First-principles data

- SrSnV$_2$O$_8$ [P$\bar{3}$m1], -1.5% biaxial strain in the (11-20) plane: DFT (r2SCAN) (remark: without LO-TO splitting) top optical phonon 988 cm-1
- YInSe$_2$ [Amm2]: r²SCAN+SOC (remark: doubtful: the gap is so narrow that the bands may be inverted) hole mass (harmonic mean over directions) 0.079 m_e